DFT results

B2GP-PLYP-D3(BJ)//ωB97X-D3(BJ) predicts that gaseous Cu(thd) (name: (2,2,6,6-tetramethyl-3,5-heptanedionato)copper) (remark: not checked against measurements; the double hybrid and the other functionals disagree) has an ionisation energy (vertical) of 8.64 eV and an ionization energy (adiabatic) of 8.18 eV.

PBE0-D3(BJ)//ωB97X-D3(BJ) gives gaseous BiCl2 (name: bismuth dichloride) (remark: not checked against measurements) an ionisation energy (vertical) of 8.41 eV, an ionization energy (adiabatic) of 8.34 eV, an EA_v of 1.92 eV, an adiabatic electron affinity (AEA) of 2.37 eV and a vertical electron detachment energy of the anion of 3.39 eV.

PBE0-D3(BJ)//ωB97X-D3(BJ) predicts that gaseous PbOCl (name: chlorooxolead) (remark: not checked against measurements) has an ionisation energy (vertical) of 10.13 eV, an adiabatic ionization potential with rearrangement of the cation of 8.41 eV, an EA_v of 2.44 eV, an adiabatic electron affinity (AEA) of 2.89 eV and a vertical electron detachment energy of the anion of 3.31 eV.

B2GP-PLYP-D3(BJ)//ωB97X-D3(BJ) gives gaseous Sn(NEtMe) (name: (ethylmethylamido)tin) (remark: not checked against measurements) an ionisation energy (vertical) of 6.21 eV, an ionization energy (adiabatic) of 6.05 eV, an EA_v of 0.41 eV, an adiabatic electron affinity (AEA) of 0.60 eV and a vertical electron detachment energy of the anion of 0.86 eV.

B2GP-PLYP-D3(BJ)//ωB97X-D3(BJ) predicts that gaseous InMe2(OPh) (name: dimethyl(phenoxo)indium) (remark: not checked against measurements) has an ionisation energy (vertical) of 7.73 eV, an ionization energy (adiabatic) of 7.25 eV, an adiabatic electron affinity (AEA) of 0.89 eV and a vertical electron detachment energy of the anion of 1.84 eV.

B2GP-PLYP-D3(BJ)//ωB97X-D3(BJ) gives gaseous TeHF (name: fluorohydridotellurium) (remark: not checked against measurements) an ionisation energy (vertical) of 9.14 eV, an ionization energy (adiabatic) of 9.10 eV, an EA_v of 0.50 eV and a vertical electron detachment energy of the anion of 1.97 eV.

CCSD(T)//ωB97X-D3(BJ) predicts that gaseous BHCl2 (name: dichloroborane) has an ionisation energy (vertical) of 12.03 eV and an ionization energy (adiabatic) of 11.46 eV.

ωB97M-V//ωB97X-D3(BJ) gives gaseous Bi(SiH3)2 (name: bis(silyl)bismuth) (remark: not checked against measurements) an ionisation energy (vertical) of 7.68 eV, an ionization energy (adiabatic) of 7.45 eV, an EA_v of 1.76 eV, an adiabatic electron affinity (AEA) of 1.91 eV and a vertical electron detachment energy of the anion of 2.05 eV.

PBE0-D3(BJ)//ωB97X-D3(BJ) gives gaseous Ta(CF3)F4 (name: tetrafluoro(trifluoromethyl)tantalum) (remark: not checked against measurements) an ionisation energy (vertical) of 11.90 eV, an ionization energy (adiabatic) of 9.68 eV, an EA_v of 0.72 eV, an adiabatic electron affinity (AEA) of 1.77 eV and a vertical electron detachment energy of the anion of 3.08 eV.

r²SCAN-D4//ωB97X-D3(BJ) gives gaseous Mo(NH3) (name: amminemolybdenum) (remark: not checked against measurements; a ground state's spin is unsure) an ionisation energy (vertical) of 5.78 eV, an ionization energy (adiabatic) of 5.53 eV and an EA_v of 0.22 eV.

ωB97M-V//ωB97X-D3(BJ) gives gaseous BMe3(NH3) (name: amminetrimethylboron) (remark: not checked against measurements) an ionisation energy (vertical) of 9.59 eV and an ionization energy (adiabatic) of 8.43 eV.

PBE0-D3(BJ)//ωB97X-D3(BJ) gives gaseous W(CO)2(NH3) (name: amminedicarbonyltungsten) (remark: not checked against measurements) an ionisation energy (vertical) of 6.66 eV, an ionization energy (adiabatic) of 6.43 eV, an EA_v of 0.86 eV, an adiabatic electron affinity (AEA) of 0.85 eV and a vertical electron detachment energy of the anion of 1.16 eV.

r²SCAN-D4//ωB97X-D3(BJ) gives gaseous Si(OEt)2 (name: diethoxosilicon) (remark: not checked against measurements) an ionisation energy (vertical) of 8.71 eV and an ionization energy (adiabatic) of 8.01 eV.

ωB97M-V//ωB97X-D3(BJ) gives gaseous GeH2(NMe2) (name: (dimethylamido)dihydridogermanium) (remark: not checked against measurements) an ionisation energy (vertical) of 7.28 eV, an ionization energy (adiabatic) of 6.45 eV, an EA_v of 0.76 eV, an adiabatic electron affinity (AEA) of 1.55 eV and a vertical electron detachment energy of the anion of 2.38 eV.

CCSD(T)//ωB97X-D3(BJ) gives gaseous CF3SO3H (name: trifluoromethanesulfonic acid) an ionisation energy (vertical) of 12.85 eV and an ionization energy (adiabatic) of 11.65 eV.

r²SCAN-D4//ωB97X-D3(BJ) predicts that gaseous RhO2 (name: rhodium dioxide) (remark: not checked against measurements; the double hybrid and the other functionals disagree) has an ionisation energy (vertical) of 9.85 eV, an ionization energy (adiabatic) of 9.87 eV and a vertical electron detachment energy of the anion of 2.54 eV.

B2GP-PLYP-D3(BJ)//ωB97X-D3(BJ) gives gaseous RuMeCl3 (name: trichloro(methyl)ruthenium) (remark: not checked against measurements; a ground state's spin is unsure) an ionisation energy (vertical) of 8.97 eV and an ionization energy (adiabatic) of 8.87 eV.

ωB97M-V//ωB97X-D3(BJ) predicts that gaseous POBr3 (name: tribromooxophosphorus) (remark: not checked against measurements) has an ionisation energy (vertical) of 11.05 eV, an ionization energy (adiabatic) of 10.56 eV, an EA_v of 0.95 eV, an adiabatic electron affinity (AEA) of 2.25 eV and a vertical electron detachment energy of the anion of 3.43 eV.

B2GP-PLYP-D3(BJ)//ωB97X-D3(BJ) gives gaseous RuH2(CO) (name: carbonyldihydridoruthenium) (remark: not checked against measurements) an ionisation energy (vertical) of 8.71 eV, an EA_v of 0.53 eV, an adiabatic electron affinity (AEA) of 1.06 eV and a vertical electron detachment energy of the anion of 2.56 eV.

PBE0-D3(BJ)//ωB97X-D3(BJ) predicts that gaseous GeF(NH2) (name: amidofluorogermanium) (remark: not checked against measurements) has an ionisation energy (vertical) of 10.29 eV, an ionization energy (adiabatic) of 9.58 eV, an adiabatic electron affinity (AEA) of 0.19 eV and a vertical electron detachment energy of the anion of 0.89 eV.

r²SCAN-D4//ωB97X-D3(BJ) predicts that gaseous AsH(OH) (name: hydrido(hydroxo)arsenic) (remark: not checked against measurements) has an ionisation energy (vertical) of 8.53 eV, an ionization energy (adiabatic) of 8.46 eV, an EA_v of 0.54 eV, an adiabatic electron affinity (AEA) of 0.85 eV and a vertical electron detachment energy of the anion of 1.08 eV.

B2GP-PLYP-D3(BJ)//ωB97X-D3(BJ) gives gaseous OsF (name: osmium monofluoride) (remark: not checked against measurements; includes a large, rough spin-orbit shift) an ionisation energy (vertical) of 8.91 eV, an ionization energy (adiabatic) of 8.90 eV, an EA_v of 1.40 eV and an adiabatic electron affinity (AEA) of 1.64 eV.

B2GP-PLYP-D3(BJ)//ωB97X-D3(BJ) gives gaseous Si(iPr)Cl3 (name: trichloro(isopropyl)silane) (remark: not checked against measurements) an ionisation energy (vertical) of 10.70 eV, an ionization energy (adiabatic) of 9.72 eV and a vertical electron detachment energy of the anion of 2.40 eV.

ωB97M-V//ωB97X-D3(BJ) gives gaseous RhF(NH2) (name: amidofluororhodium) (remark: not checked against measurements; a ground state's spin is unsure; spin-contaminated) an ionisation energy (vertical) of 9.30 eV.